Task: estimate the HISS result for an As dangling bond (backed by one Al, one Ga and one In) with added H near the interface of Al2O3 on As-terminated In0.5Ga0.5As(001) (1.1 Å into the In0.5Ga0.5As from interface 1, the upper As-terminated (001) face of In0.5Ga0.5As against Al2O3) (remark: one site in one model; shallow levels aren't counted; a lower structure may be missing).
Answer: stable charge across the gap of In0.5Ga0.5As 0.00 e